First-principles data

## Ca2Zn3Al (Cm)
DFT-r2SCAN results
energy of formation: -0.33 eV/atom

## ordered In0.5Al0.5P0.25As0.75 (Pmm2, no. 25)
DFT-r2SCAN results
energy of formation: -0.51 eV/atom

## AuCNS (R3m, no. 160)
DFT-r2SCAN results
energy of formation: 0.44 eV/atom

## CsRbO2Cl (Cm)
DFT-HSE06 results
volume: 30.0 Å³/atom

## GaIn5As2Sb4 (C2, no. 5), +3% biaxial strain in the (001) plane
PET-OMAD-S (machine-learned potential) results
volume: 32.2 Å³/atom

## CrBaF6 (R-3m, no. 166), +1% biaxial strain in the (0001) plane, other dimensions held
r²SCAN+rVV10 results
largest spin moment on one atom: 1.782 μB
energy relative to the unstrained cell: 1.403 meV/atom
mean in-plane stress, positive in tension: 1.516 GPa

## Pb3MgS4 (C2/m, no. 12)
DFT (LDA) results
remark: doubtful: it includes the strain energy of another functional's geometry
energy of formation: -0.80 eV/atom

## RhBa4AsBrCl (P2/m, no. 10)
DFT-HSE06 results
computed smallest direct gap: 1.472 eV

## Gd2In2Se5S (Cm)
r²SCAN+D3(BJ) results
energy of formation: -1.39 eV/atom

## ZrLu2Mg2 (I4/mmm, no. 139)
PET-OMAD-S (machine-learned potential) results
bulk modulus: 47 GPa

## RbAgPbF6 (P312)
DFT-r2SCAN results
volume: 20.5 Å³/atom

## Mg2BaAs2 (Fddd, no. 70)
DFT-r2SCAN results
energy of formation: -1.09 eV/atom

## Ti3N4 (C2/m)
HSEsol results
computed band gap: 1.06 eV
lab value: Ti3N4 (phase not stated): optical gap 0.93 eV

## N2S3O (Cc, no. 9)
rVV10 results
energy of formation: 0.04 eV/atom

## Ag2SrTe2 (Fmmm, no. 69)
DFT-r2SCAN results
volume: 27.9 Å³/atom

## TlMgSb (P4/nmm, no. 129)
DFT-r2SCAN results
lattice constant a: 4.860 Å
density: 6.525 g/cm³
mean distance to the nearest neighbour: 3.045 Å

## AlRuCl6 (R-3m, no. 166), +2% uniaxial strain along [0001]
PBEsol+SOC results
remark: not the ground state
largest spin moment on one atom: 0.724 μB
largest orbital moment on one atom, in size: 0.732 μB

## GaAg2BSSe3 (P1, no. 1), +2% biaxial strain in the (001) plane, other dimensions held
DFT-PBEsol results
remark: doubtful
mean electronic relative permittivity: 9.254
long-wavelength refractive index (mean over directions): 3.042

## RbMg4PAs2 (P4/mmm)
DFT-r2SCAN results
density: 2.975 g/cm³
mean distance to the nearest neighbour: 2.764 Å
lattice constant a: 4.407 Å
lattice constant c: 10.44 Å
mean distance from the Rb site to its 20 nearest neighbours: 4.104 Å

## Sn2ZnMnO6 (R3, no. 146)
BEEF-vdW results
volume: 12.4 Å³/atom

## Al4In2P3As3 (P3m1, no. 156), -1% biaxial strain in the (0001) plane
DFT-HSE06 results
computed band gap: 1.28 eV

## ordered Mg0.4Hg0.2Zn0.4Te (R3m, no. 160), +6.75% shear strain between [0001] and [11-20]
DFT-r2SCAN results
computed band gap: 1.02 eV

## CaAu4ZnIn (I-4m2)
DFT-r2SCAN results
energy of formation: -0.49 eV/atom

## HfSnS4 (P3m1), +0.75% biaxial strain in the (0001) plane
evGW0@r²SCAN results
computed smallest direct gap: 2.962 eV

## LuCaNaH6 (P-6, no. 174), -1% biaxial strain in the (0001) plane
r²SCAN+SOC results
volume: 10.6 Å³/atom

## ordered Ba1.5Sr0.5Au2Sn (C2, no. 5)
rev-vdW-DF2 results
density of states within about 0.4 eV of the Fermi level: 0.421 states/eV per atom

## CaAg2In (P4/mmm)
GAM results
remark: without LO-TO splitting
top optical phonon: 193 cm-1

## TiZrHfTe5S (P1, no. 1)
r²SCAN+rVV10 results
density of states within about 0.4 eV of the Fermi level: 0.344 states/eV per atom

## ordered Cd0.4Hg0.4Zn0.2Se (R3m, no. 160), +2.4% biaxial strain in the (10-10) plane, other dimensions held
DFT-r2SCAN results
lowest optical phonon at the zone centre (negative if imaginary): 20.38 cm⁻¹

## ordered TiSi0.75Ge0.25 (Cmmm, no. 65)
DFT-HSE06 results
density of states within about 0.2 eV of the Fermi level: 0.350 states/eV per atom

## SnSr2Te3Se (Ama2, no. 40)
DFT-HSE06 results
remark: without LO-TO splitting
top optical phonon: 213 cm-1

## Cs2S (Fm-3m, no. 225)
DFT-r2SCAN results
remark: without LO-TO splitting
top optical phonon: 133 cm-1